## CH$_{3}$CH$_{2}$I(a) → CH$_{2}$CH$_{2}$I(a) + H(a) on Ru(0001) precovered with 1.3 1,5-COD/nm², 1.59 nm² cell, cod: 1,5-cyclooctadiene
harmonic transition-state theory on r2SCAN+rVV10//rev-vdW-DF2 results
remark: the same calculation in rev-vdW-DF2 missed its lab check on clean surfaces' barriers; the saddle is mainly another motion than the bond's breaking; may be too fast, as any rise to the separated fragments isn't counted; a reactant or product has no intact minimum; further bonds break past the saddle
log10 of the forward rate coefficient in s⁻¹ at 200 °C: 12.3
log10 of the forward rate coefficient in s⁻¹ at 300 °C: 12.4
log10 of the forward rate coefficient in s⁻¹ at 400 °C: 12.5